DFT results

| formula | symmetry | system | functional | result |
|---|---|---|---|---|
| La2Zn5Sn | Cmcm, #63 | - | r²SCAN | electrons per atom (filled shells, Sn 5s) 1.4; band centre from the Fermi level (filled shells, Sn 5s) -7.42 eV; electrons per atom (filled shells, Sn 5p) 3.4; band centre from the Fermi level (filled shells, Sn 5p) -2.05 eV |
| CsSn | I41/acd | - | r2SCAN shifted to the HSE06 gap | refractive index at 589 nm (across c) 3.94; refractive index at 589 nm (along c) 3.88 |
| La3PtAl3Ge2 | P-62m, #189 | - | r²SCAN | states at the Fermi level 0.53 per eV per atom |
| ZrRuIrSn | I-4m2, #119 | 119Sn Mössbauer spectrum | r²SCAN | isomer shift against CaSnO3 or SnO2 (Sn) 1.27 mm/s; quadrupole splitting (Sn) -0.23 mm/s; field gradient Vzz (Sn) 2.80 ×10²¹ V/m²; field gradient's asymmetry (Sn) 0.00 |
| MnNiZn2 | I4/mmm, #139 | - | r²SCAN | resistivity times mean free path along worst axis 10.6 ×10⁻¹⁶ Ω m²; spin polarisation of current 53 % |
| La6PdAl2 | P-62m, #189 | - | r²SCAN | states at the Fermi level per eV per atom of its element (La 5d) 1.11; states at the Fermi level per eV per atom of its element (La 4f) 0.13; states at the Fermi level per eV per atom of its element (Pd 4d) 0.096; states at the Fermi level per eV per atom of its element (Al 3p) 0.66 |
| Ba5Sn3 | I4/mcm, #140 | - | r²SCAN | absorption of a small sphere in water (400 to 700 nm) 19 μm²/μm³; absorption of a small sphere in water (700 to 1350 nm) 4.4 μm²/μm³ |
| Ba2SrTeO6 | Fm-3m, #225 | - | HSE06 | calculated least direct gap 5.31 eV; calculated band gap with spin-orbit coupling 5.31 eV; calculated least direct gap with spin-orbit coupling 5.31 eV |